Calculated properties

At the MACE-MPA-0 (machine-learned potential) level, orthorhombic ordered Ga2.5Al0.5N2Sb (Pmm2) shows a lowest Γ-point phonon frequency excluding acoustic modes (imaginary reported as negative) of -239.9 cm^-1. At the AM05 level, tetragonal Hf2NbBi (P4/mmm) shows a lowest Γ-point phonon frequency excluding acoustic modes (imaginary reported as negative) of 94.17 cm^-1.